## hydroxylated wurtzite ZnO(0001) surface with 5.6 OH per nm² in bridge sites, Cl atom (in ClHOSn; bonded to Sn) of the adsorbed product of the step O-SnCl3* + H2O → O-SnCl2(OH)* + HCl (earlier: SnCl4 binds at O-H and loses Cl as HCl), coverage 0.92 per nm²
r2SCAN+rVV10 results
remark: the slab has an unscreened polarization field; the product may have lower forms
d(Cl–Sn): 2.31 Å
height above the topmost non-hydrogen atom of the adsorbate-free surface: 3.6 Å